1. clean Si(001)-2×1, reaction Ge2H6(g) → Ge2H5* + H* (dissociative adsorption; Ge2H5 goes to the Ge atom and H to the Si atom) at neighbouring atoms of two dimers in one row (bare Si and bare Ge), 2.36 nm² cell: transition-state theory on RPBE//r2SCAN+rVV10 (remark: r2SCAN+rVV10 missed its lab check on barriers) decadic logarithm of the rate per available site in 1/s, from the gas phase over the barrier, at 1 Torr and 400 °C -2.0, decadic logarithm of the rate per available site in 1/s, from the gas phase over the barrier, at 1 Torr and 600 °C -1.4, decadic logarithm of the rate per available site in 1/s, from the gas phase over the barrier, at 1 Torr and 800 °C -0.9, decadic logarithm of the rate per available site in 1/s, from the gas phase over the barrier, at 1 Torr and 1000 °C -0.5
2. hydroxylated anatase TiO2(001) with 4.7 terminal OH/nm², reaction (O)2TiCl2* + H2O → (O)2TiCl(OH)* + HCl (co-reactant's ligand exchange; following O-H* + TiCl4 → O-TiCl3* + HCl and then O-H* + O-TiCl3* → (O)2TiCl2* + HCl; the grafted Ti is bonded to two O of the surface), 1.28 nm² cell: transition-state theory on RPBE//r2SCAN+rVV10 (remark: r2SCAN+rVV10 missed its lab check on barriers; the products lie above the transition state) decadic logarithm of the rate per available site in 1/s, from the gas phase over the barrier, at 1 Torr and 100 °C -1.7, decadic logarithm of the rate per available site in 1/s, from the gas phase over the barrier, at 1 Torr and 200 °C -1.1, decadic logarithm of the rate per available site in 1/s, from the gas phase over the barrier, at 1 Torr and 300 °C -0.7, decadic logarithm of the rate per available site in 1/s, from the gas phase over the barrier, at 1 Torr and 400 °C -0.4
3. β-Si3N4(0001) with 6.0 NH2 and 6.0 NH per nm², reaction N-H* + Si2Cl6 → N-SiCl3* + SiHCl3 (first ligand exchange; SiCl3 = trichlorosilyl), 1.50 nm² cell: transition-state theory on ωB97M-V//r2SCAN+rVV10 (remark: r2SCAN+rVV10 missed its lab check on barriers; a higher saddle may lie on the way) decadic logarithm of the rate per available site in 1/s, from the gas phase over the barrier, at 1 Torr and 100 °C -3.6, decadic logarithm of the rate per available site in 1/s, from the gas phase over the barrier, at 1 Torr and 200 °C -2.9, decadic logarithm of the rate per available site in 1/s, from the gas phase over the barrier, at 1 Torr and 300 °C -2.4, decadic logarithm of the rate per available site in 1/s, from the gas phase over the barrier, at 1 Torr and 400 °C -2.0
4. Si(111), with one H on each top Si atom, etch step (*Si)3Si(OH) + HF(g) → (*Si)2SiF(OH) + *SiH (HF breaking the Si-Si back bond), 1.15 nm² cell: transition-state theory on HSE06-D3(BJ)//r2SCAN+rVV10 (remark: r2SCAN+rVV10 missed its lab check on barriers) log base 10 of the number of barrier crossings per second per open site from the gas at 25 °C and 1 Torr -24.2, log base 10 of the number of barrier crossings per second per open site from the gas at 250 °C and 1 Torr -12.7, log base 10 of the number of barrier crossings per second per open site from the gas at 600 °C and 1 Torr -6.4, log10 of the forward rate constant (s⁻¹) at 25 °C, starting from the adsorbed reactant -21.7, log10 of the forward rate constant (s⁻¹) at 250 °C, starting from the adsorbed reactant -7.4, log10 of the forward rate constant (s⁻¹) at 600 °C, starting from the adsorbed reactant 0.2
5. stepped (000-1) surface of 4H-SiC (bilayer step height), all other surface sites capped by H, reaction SiHCl3(g) → SiCl3* + H* (dissociative adsorption; SiCl3 goes to the C atom and H to the Si atom) at an atom of a step's edge and a top atom bonded to it (bare Si and bare C), 2.62 nm² cell: transition-state theory on RPBE//r2SCAN+rVV10 (remark: r2SCAN+rVV10 missed its lab check on barriers) decadic logarithm of the rate per available site in 1/s, from the gas phase over the barrier, at 1 Torr and 1100 °C -0.4, decadic logarithm of the rate per available site in 1/s, from the gas phase over the barrier, at 1 Torr and 1350 °C -0.1, decadic logarithm of the rate per available site in 1/s, from the gas phase over the barrier, at 1 Torr and 1600 °C 0.2
6. SiO2(101) (α-cristobalite) with a surface hydroxyl density of 4.9 nm⁻² in the form of single silanols, etch step (*CH2)2(*O)SiF + HCl(g) → (*CH2)(*O)SiClF + *CH3 (HCl breaking the Si-C back bond; CH2 in place of two of the site's O neighbours), 1.63 nm² cell: transition-state theory on ωB97M-V//r2SCAN+rVV10 (remark: r2SCAN+rVV10 missed its lab check on barriers) log10 of the rate in s⁻¹ at which a free site reacts over the barrier with the gas at 1 Torr, 25 °C -27.5, log10 of the rate in s⁻¹ at which a free site reacts over the barrier with the gas at 1 Torr, 250 °C -14.8, log10 of the rate in s⁻¹ at which a free site reacts over the barrier with the gas at 1 Torr, 600 °C -7.9, base-10 logarithm of the forward rate constant in s⁻¹ at 25 °C, with the adsorbed state as the initial state -24.8, base-10 logarithm of the forward rate constant in s⁻¹ at 250 °C, with the adsorbed state as the initial state -9.1, base-10 logarithm of the forward rate constant in s⁻¹ at 600 °C, with the adsorbed state as the initial state -0.7
7. otherwise H-covered Ge(110), reaction H2O(g) → OH* + H* (dissociative adsorption) at two bonded surface atoms (bare Ge and bare Ge), 1.36 nm² cell: transition-state theory on rev-vdW-DF2//r2SCAN+rVV10 (remark: r2SCAN+rVV10 missed its lab check on barriers) decadic logarithm of the rate per available site in 1/s, from the gas phase over the barrier, at 1 Torr and 300 °C -2.7, decadic logarithm of the rate per available site in 1/s, from the gas phase over the barrier, at 1 Torr and 400 °C -2.0, decadic logarithm of the rate per available site in 1/s, from the gas phase over the barrier, at 1 Torr and 500 °C -1.4, base-10 logarithm of the rate constant (s⁻¹) at 300 °C, with the adsorbed state as the initial state 3.3, base-10 logarithm of the rate constant (s⁻¹) at 400 °C, with the adsorbed state as the initial state 4.6, base-10 logarithm of the rate constant (s⁻¹) at 500 °C, with the adsorbed state as the initial state 5.6
8. clean GaN(000-1)-(2×2) with Ga adatoms, reaction C3H8(g) → CH(CH3)2* + H* (dissociative adsorption; CH(CH3)2 goes to the Ga adatom and H to the N rest atom) at an adatom and the nearest rest atom (bare Ga and bare N), 1.05 nm² cell: transition-state theory on rev-vdW-DF2//r2SCAN+rVV10 (remark: r2SCAN+rVV10 missed its lab check on barriers) decadic logarithm of the rate per available site in 1/s, from the gas phase over the barrier, at 1 Torr and 700 °C -1.6, decadic logarithm of the rate per available site in 1/s, from the gas phase over the barrier, at 1 Torr and 900 °C -0.9, decadic logarithm of the rate per available site in 1/s, from the gas phase over the barrier, at 1 Torr and 1100 °C -0.4, base-10 logarithm of the rate constant (s⁻¹) at 700 °C, with the adsorbed state as the initial state 7.4, base-10 logarithm of the rate constant (s⁻¹) at 900 °C, with the adsorbed state as the initial state 8.3, base-10 logarithm of the rate constant (s⁻¹) at 1100 °C, with the adsorbed state as the initial state 8.9